Task: estimate the HSE06 result for IrCu3Al6 (P3m1).
Answer: computed band-gap energy 0.00 eV

Q: What does PBEsol+D3 give for a 2D slab of CuSe₂Cl (P2₁/c) (thickness of 3 layers)?
A: The ionization energy is 5.56 eV.